DFT results

| Compound | Symmetry | Method | Result |
|---|---|---|---|
| MgMn2Pd3 | P2/m | r²SCAN | resistivity times mean free path along worst axis 38.3 ×10⁻¹⁶ Ω m² |
| Yb2HgO4 | C2/m | r²SCAN | net magnetic moment 0.00 μB/atom |